Computed values

- InGaZnO4 with an amorphous structure, Ga atom (bonded to 4 O; 3.63 Å from the defect) at an O vacancy holding one H (charge -1; as H on metal; the missing O was bonded to 1 In and 2 Ga; nearest metals Ga at 1.5 Å, Zn at 1.6 Å, Zn at 2.3 Å, Ga at 2.5 Å and Ga at 3.0 Å): r2SCAN (remark: not checked against measurements; a learned potential made the glass; metals trap two of the electrons, and in HSE06 such forms are almost never as stable as charge +1; without the cell's charged background, about 0.2 eV higher per unit of positive charge; with the core hole its sign may differ) initial-state Ga 1s core-level shift (CLS) from the mean Ga binding energy in the defect-free film 0.42 eV, change in the atom's initial-state Ga 1s binding energy on introducing the defect 0.27 eV